Simulation summary

DFT-PBEsol gives Nb2Co3Zn2 [R-3m, No. 166] (spins ferromagnetic) an a-axis lattice constant of 4.179 Å, a c lattice constant of 18.97 Å, a mass density of 8.563 g/cc and an average nearest-neighbor distance of 2.434 Å.
DFT-PBEsol gives rhombohedral KNbO3 [R3m] an a-axis lattice constant of 5.657 Å, a c lattice constant of 6.945 Å, a mass density of 4.659 g/cc, an average nearest-neighbor distance of 2.072 Å, a min. O–1NN distance of 1.902 Å and a longest O bond length in the first coordination shell of 2.111 Å. In experiments on KNbO3 (perovskite type), the density is 4.62 g/cm³ (X-ray cell volume).
r2SCAN+D3(BJ) predicts that 1T-PtSe2 [P-3m1] (-1% uniaxial strain along [11-20]) has an a-axis lattice constant of 3.730 Å, a c lattice constant of 5.255 Å, a mass density of 9.316 g/cc, an average nearest-neighbor distance of 2.509 Å, a min. Se–1NN distance of 2.509 Å and a longest Se bond length in the first coordination shell of 2.515 Å. When unstrained PtSe2 (Cd(OH)2 type, P-3m1) is measured, a = 3.728, c = 5.081 Å (293 K, X-ray powder diffraction). When unstrained PtSe2 (P-3m1) is measured, the density is 9.53 g/cm³.
DFT-PBEsol predicts that Hf2FeIn [P4/mmm] has an a-axis lattice constant of 3.013 Å, a c lattice constant of 7.932 Å, a mass density of 12.17 g/cc and an average nearest-neighbor distance of 2.748 Å.
DFT-r2SCAN gives Ba3Ta2CrO9 [P-3m1, No. 164] (-1% uniaxial strain along [0001]) an a-axis lattice constant of 5.739 Å, a c lattice constant of 6.951 Å, a mass density of 8.122 g/cc, an average nearest-neighbor distance of 2.169 Å, a min. Cr–1NN distance of 2.031 Å and a longest Cr bond length in the first coordination shell of 2.031 Å.
DFT-PBEsol predicts that Mn4CoAl5 [P4/mmm, No. 123] has an a-axis lattice constant of 2.755 Å, a c lattice constant of 16.37 Å, a mass density of 5.525 g/cc and an average nearest-neighbor distance of 2.530 Å.
DFT-HSE06 predicts that ordered In0.2Ga0.8P0.2As0.8 [R3m, No. 160] (at 4 GPa) has an a-axis lattice constant of 3.972 Å, a c lattice constant of 48.91 Å, a mass density of 5.399 g/cc, an average nearest-neighbor distance of 2.408 Å, a min. Ga–1NN distance of 2.335 Å and a longest Ga bond length in the first coordination shell of 2.429 Å.
r2SCAN+D3(BJ) gives ordered Ga0.625Al0.375Se0.875S0.125 [P3m1, No. 156] an a-axis lattice constant of 3.727 Å, a c lattice constant of 32.19 Å, a mass density of 4.351 g/cc, an average nearest-neighbor distance of 2.434 Å, a min. Ga–1NN distance of 2.374 Å and a longest Ga bond length in the first coordination shell of 2.481 Å.
r2SCAN+D3(BJ) gives ordered MoReS3.5Se0.5 [P3m1, No. 156] (at 2 GPa) an a-axis lattice constant of 3.164 Å, a c lattice constant of 24.04 Å, a mass density of 6.913 g/cc and an average nearest-neighbor distance of 2.399 Å.
DFT-PBEsol gives FeCo8 [I4/mmm, No. 139] (-1% uniaxial strain along [110]) an a-axis lattice constant of 7.359 Å, a c lattice constant of 3.487 Å, a mass density of 9.275 g/cc, an average nearest-neighbor distance of 2.426 Å, a min. Co–1NN distance of 2.416 Å and a longest Co bond length in the first coordination shell of 2.486 Å.
DFT-r2SCAN predicts that ScPd5In2 [I4/mmm] has an a-axis lattice constant of 4.190 Å, a c lattice constant of 15.18 Å, a mass density of 10.05 g/cc and an average nearest-neighbor distance of 2.787 Å.
DFT-PBEsol predicts that CdHgZnTe3 [I4mm] (at 1 GPa) has an a-axis lattice constant of 4.144 Å, a c lattice constant of 17.60 Å, a mass density of 8.366 g/cc and an average nearest-neighbor distance of 2.867 Å.